DFT results

Compound  Symmetry  System  Method  Remark  Result
a-InGaZnO$_{4}$ model prepared by cooling at 3 K/ps  -  Zn atom (bonded to 4 O; 2.12 Å from the defect) at an O vacancy (charge +2; the missing O was bonded to 1 Ga and 2 Zn; nearest metals Ga at 2.0 Å, Zn at 2.1 Å, Zn at 2.7 Å, Ga at 3.1 Å and Ga at 3.1 Å)  LAK on r²SCAN geometries  such values missed their lab check; a learned potential made the glass; the structure isn't a minimum in HSE06; includes a lasting rearrangement of the glass; the sign means little, as η is near 1  zinc-67 quadrupolar coupling C_Q 14.9 MHz
free-standing (011) slab of polar orthorhombic (Pca21) HfO$_{2}$ with 8 cation layers  -  polar axis along c, 1×2 supercell, 1 O²⁻ transferred from the negative to the positive surface per 74 Å²  r²SCAN+rVV10  the same calculation in HSE06 missed its lab check; the k-mesh can miss a band edge  ionisation energy from the bulk band edge (polarisation's positive face) 6.43 eV; ionization energy from the bulk VBM at the negative polar surface 6.65 eV
fluorine-covered silicon (111) surface  -  reaction H2(g) + F* → H* + HF(g) (exchange with a surface group; the two bonds swap partners) at a surface Si atom, slab model with a 1.15 nm² lateral cell  HSE06-D3(BJ)//r²SCAN+rVV10  not checked against measurements  activation energy from the adsorbed state 2.18 eV; E$_{TS}$ relative to separated reactants 2.13 eV; reverse barrier from the adsorbed products 1.57 eV
MoCl$_{5}$ adsorbed on the clean NiSi(010) surface, indexed in the Pnma setting with b shortest  -  coverage 0.89 per nm², reacted: split into MoCl4 (on Ni and Si) and Cl (on Si), 1 Mo-Cl bond opened  r²SCAN+rVV10  not checked against measurements; the thin slab distorts; the surface is metastable, as it has a lower form; other products may be lower  ΔE$_{ads}$, reactive, from the gas phase (exothermic < 0) -5.09 eV
Si$_{2}$N$_{2}$O  Cmc2$_{1}$  O-vacancy pair (O$_\text{N}$–Va$_\text{N}$), charge -2, atom: Si with 2 O at 1.64 to 1.73 Å, 1 N at 1.93 Å and 2 Si at 2.29 to 2.36 Å, 1.6 Å from the defect  r²SCAN  the vacancy's electrons may be shared out unevenly  ground-state Bader charge of Si 2.65 e; shift in the QTAIM atomic charge of Si from its value in the defect-free crystal -0.48 e
uncoated TiN(100) substrate  -  ordered monolayer of the phosphonic acid C4H11O3P (R-PO(OH)2 → RPO3* + H2, R = butyl), coverage 3.74 molecules nm⁻², 1 per surface cell  rev-vdW-DF2  this kind of calculation missed its lab check  ML thickness (top atom of uncoated substrate to top atom of film, leaving out H) 6.6 Å
polar dissociation of an isolated IrCl₃ molecule to IrCl₂⁺ and Cl⁻ by electron impact  -  -  ωB97M-V//ωB97X-D3(BJ)  not checked against measurements  reaction threshold energy from thermochemistry at 0 K 8.83 eV
SiC  F$\bar{4}$3m  -  r²SCAN  -  Bader charge of Si (on the site beside 4 C) 2.75 e; Bader charge of C (on the site beside 4 Si) -2.75 e
amorphous Na2Si2O5  -  reaction Si-O + H2O → Si-OH + H-O of one molecule with one Si-O bond, at one 1.67 Å bond picked for a low product, with the attacked Si bonded to 4 O, and the leaving O to 2 Si and 1 Na at angles of 92° and 150° to the bond, at the transition state  r²SCAN+rVV10  a learned potential made the glass; other bonds change too  internuclear distance r between the attacked silicon and the leaving oxygen 2.23 Å; separation between the Si under attack and the incoming molecule's O 1.71 Å; distance between the O of the molecule and the transferred H 0.99 Å; leaving O–transferred H separation 1.72 Å
a-InGaO (In:Ga = 3:1)  -  O atom (of a hydroxyl; neighbours In at 2.14 Å (which has 6 O), In at 2.31 Å (6 O); H at 0.968 Å; 0.97 Å from the defect) at interstitial H (charge -1; as a hydroxyl; nearest metals In at 2.6 Å, Ga at 2.8 Å, Ga at 2.8 Å, In at 2.9 Å and Ga at 3.0 Å)  r²SCAN  not checked against measurements; a learned potential made the glass; it may ionize in a larger cell; metals trap two of the electrons, and in HSE06 such forms are almost never as stable as charge +1; without the cell's charged background, about 0.2 eV higher per unit of positive charge; with the core hole its sign may differ  initial-state O 1s core-level binding energy shift relative to the O average in the defect-free film 0.57 eV; initial-state O 1s core-level binding energy shift relative to the same atom in the defect-free structure 0.17 eV
polar orthorhombic ZrO$_{2}$ (space group Pca2_1) with 6.25% of the cations replaced by Y and 6.25% by Ta  -  +2% biaxially strained (001) film, disorder represented by a single Zr$_{28}$Y$_{2}$Ta$_{2}$O$_{64}$ SQS, concerted polarization flip, polar and spacer layers exchanging roles  GGA-PBEsol  not checked against measurements  ferroelectric switching barrier 12.2 meV per formula unit; ΔE(reversed − initial), same dopant site occupancy -2.0 meV per formula unit; switched charge density along c divided by two (P$_{s}$) 45.7 μC/cm²
elementary step CH$_{3}$C(CH$_{3}$)N* + O* → CH$_{3}$C(CH$_{2}$)N* + OH* on Co(0001)  -  -  r²SCAN+rVV10//rev-vdW-DF2  the same calculation in rev-vdW-DF2 missed its lab check  activation barrier with respect to the separately adsorbed reactants 0.93 eV
free-standing (111) slab of polar orthorhombic (Pca21) Hf$_{0.5}$Zr$_{0.5}$O$_{2}$ with 5 cation layers  -  P$_{s}$ along c, interleaved Hf and Zr atomic layers, double-sided HCl adsorption, 1 per side per 45 Å² cell  LDA on r²SCAN+rVV10 geometries  not checked against measurements; includes the effect of the field from its faces' net charge  surface excess energy per unit area relative to the parent crystal and gaseous HCl at 0 K, averaged over both sides 0.830 J m-2; energy above the monoclinic bulk (space group P21/c), with HCl referenced to the free molecule at 0 K 278.6 meV per cation; reaction energy per HCl taken up by the bare film (negative if exothermic) -2.152 eV
clean (110) surface of tungsten  -  diethyl sulfide adsorbed, 1.13 nm² of surface per supercell  r²SCAN+rVV10  -  shortest sulfur–tungsten distance, from the molecule to the surface 2.43 Å; net Bader charge of the adsorbed molecule -0.19 e
tetragonal (P42/nmc) HfO2 with Si on 6.25% of the cation sites and uncompensated vacancies on 3.12% of the O sites  -  stress-free, one quasi-random Hf30Si2O62 cell  HSE  not checked against measurements; the tetragonal cell is distorted, and is tetragonal only on average  shortest pseudocubic lattice parameter 5.026 Å; intermediate axis length of the pseudocubic unit cell 5.047 Å; largest of the three pseudocubic cell lengths 5.193 Å
surface reaction CH$_{2}$N_ads → HCN_ads + H_ads on single-crystal Mo(110)  -  -  RPBE//rev-vdW-DF2  -  E$_{TS}$ − E$_{IS}$, with the adsorbed reactant as initial state 0.49 eV